Calculations on Tl2CdF4 in I4/mmm, no. 139 with an optimally tuned hybrid (PBE-based, with a spin-orbit correction) yield a computed smallest vertical gap minus fundamental gap at the optimally tuned hybrid level of 0.10 eV.
With r²SCAN, we obtain for CrRh2VO6 in R3, no. 146 an average volume per atom of 10.2 Å3/atom.
Calculations on TiCuSn in P63/mmc, no. 194 with r²SCAN yield a formation energy of -0.23 eV atom⁻¹.
Calculations on LiNi2Si in Fm-3m, no. 225 with linear response in r2SCAN yield an e-ph coupling parameter λ from the r²SCAN meta-GGA of 0.28.
Calculations on PaCBr in Pmmn, no. 59 with r2SCAN+rVV10 yield a formation energy of -1.03 eV atom⁻¹.
Calculations on BAsO3 in Pbcm with r²SCAN yield a net spin moment of 0.00 μB/atom.
With r²SCAN, we obtain for BeSiN2 in Pca21, no. 29 a net spin moment of 0.00 μB/atom.
With r2SCAN+rVV10, we obtain for KCuFe2Se4 in P2 an average volume per atom of 25.8 Å3/atom.